DFT results

Task: estimate the DFT-r2SCAN result for Ta$_{3}$WCo$_{2}$ (Fmm2, #42).
Answer: lattice constant a 4.902 Å, lattice constant b 8.603 Å, lattice constant c 8.501 Å, density 15.65 g/cm³, mean distance to the nearest neighbour 2.536 Å and shortest distance from W to its first shell of neighbours 2.585 Å

Q: What does DFT-r2SCAN give for SrCaHf$_{2}$N$_{4}$ (P4mm, #99) (+0.8% equibiaxial strain in (001))?
A: The lowest optical phonon at the zone centre (negative if imaginary) is -71.49 cm⁻¹, the mean electronic relative permittivity is 6.016, the long-wavelength refractive index (mean over directions) is 2.453 and the birefringence (extraordinary less ordinary index) is 0.035.